Calculated properties

The (0001) surface of ε-Fe3Ge was studied in DFT-r2SCAN, where its surface formation energy equals 1.6 J m⁻².

Within DFT-r2SCAN, the (221) surface of Ta-Be compound Ta3Be2 in P4/mbm is found to have a surface formation energy of 3.2 J m⁻².

The (11-20) surface of Gd2Fe17C3 in R-3m was studied in DFT-r2SCAN, where its surface formation energy equals 2.1 J m⁻².

Within r²SCAN+rVV10, the (01-15) surface of SrSn3Se4 in R-3m is found to have a surface formation energy of 0.3 J m⁻².

The (31-2) surface of Hf-Cu-Ga compound Hf2CuGa3 in Cm was studied in DFT-r2SCAN, where its surface formation energy equals 1.7 J m⁻².

Within r²SCAN+rVV10, the (211) surface of MgGa2Te4 (magnesium gallium telluride) in I-4 is found to have a surface formation energy of 0.5 J m⁻².

The (20-1) surface of Ca3Al2P4 (calcium aluminum phosphide) in C2/c was studied in DFT-r2SCAN, where its surface formation energy equals 0.8 J m⁻².

The (0001) surface of Ca-Ga compound CaGa2 in P6_3/mmc was studied in r²SCAN+rVV10, where its surface formation energy equals 1.1 J m⁻².

Within DFT-PBEsol, the (012) surface of Sr-Co-Ga compound SrCoGa4 in Pmma (without spin polarization) is found to have a surface formation energy of 1.1 J m⁻².

The (100) surface of RbSH in P2_1/m was studied in DFT-r2SCAN, where its surface formation energy equals 0.2 J m⁻².

Within DFT-r2SCAN, the (110) surface of Pr12Ni6Zn in Im-3 (no spin) (remark: perhaps lowered by a distortion) is found to have a surface formation energy of 0.9 J m⁻².

The (130) surface of Hf3GeC in Cmcm was studied in DFT-r2SCAN, where its surface formation energy equals 1.8 J m⁻².

Within r²SCAN+rVV10, the (11-20) surface of Sb2AsTe in R-3m is found to have a surface formation energy of 0.3 J m⁻².

The (101) surface of Fe-Co compound Fe3Co7 in C2/m was studied in r²SCAN+rVV10, where its surface formation energy equals 2.9 J m⁻².

Within DFT-r2SCAN, the (10-14) surface of ErNi3Al9 in R32 (no spin) is found to have a surface formation energy of 1.8 J m⁻².

The (01-15) surface of Sr5ZrTi4O15 (strontium zirconium titanium oxide) in R-3m was studied in r²SCAN+rVV10, where its surface formation energy equals 1.4 J m⁻².

Within DFT-r2SCAN, the (11-20) surface of Pd3Se8 in R-3 is found to have a surface formation energy of 0.4 J m⁻².

Within DFT-r2SCAN, the (101) surface of Sr2CaWO6 (strontium calcium tungsten oxide) in I4/m (remark: perhaps lowered by a distortion) is found to have a surface formation energy of 1.1 J m⁻².

Within DFT-r2SCAN, the (01-12) surface of Ra5Ta4O15 (radium tantalum oxide) in P-3m1 is found to have a surface formation energy of 0.8 J m⁻².

Within DFT-r2SCAN, the (110) surface of KGdS4 (potassium gadolinium sulfide) in P4/nbm is found to have a surface formation energy of 0.4 J m⁻².

Within DFT-r2SCAN, the (100) surface of Cd3ZnO4 (cadmium zinc oxide) in Cmmm is found to have a surface formation energy of 0.8 J m⁻².

Within DFT-r2SCAN, the (100) surface of Li-Ba-Mg compound Li2BaMg10 in Fmmm is found to have a surface formation energy of 0.6 J m⁻².

Within DFT-r2SCAN, the (211) surface of zinc-blende CdS in F-43m is found to have a surface formation energy of 0.6 J m⁻².

Within DFT-r2SCAN, the (110) surface of Fe-Be compound FeBe5 in F-43m is found to have a surface formation energy of 2.2 J m⁻².

The (201) surface of Na2(O2)Br in C2/c was studied in r²SCAN+rVV10, where its surface formation energy equals 0.4 J m⁻².

The (111) surface of Hf3N4 (hafnium nitride) in Pnma was studied in r²SCAN+rVV10, where its surface formation energy equals 2.3 J m⁻².

The (2-1-13) surface of BiMg2FeO6 in R3 was studied in DFT-r2SCAN (remark: may be polar), where its surface formation energy equals 1.0 J m⁻².

The (110) surface of Nb-Au-Zn compound Nb3AuZn in I4mm was studied in DFT-r2SCAN, where its surface formation energy equals 1.8 J m⁻².

Within DFT-r2SCAN, the (021) surface of CuIn3Se5 (copper indium selenide) in C222_1 is found to have a surface formation energy of 0.4 J m⁻².

The (11-1) surface of CuInTeS in Cc was studied in DFT-r2SCAN, where its surface formation energy equals 0.4 J m⁻².

Within DFT-r2SCAN, the (100) surface of C1b MnNiSb is found to have a surface formation energy of 1.5 J m⁻².

Within DFT-r2SCAN, the (110) surface of Ba-Pd-Sn compound Ba2Pd2Sn in Fdd2 is found to have a surface formation energy of 0.7 J m⁻².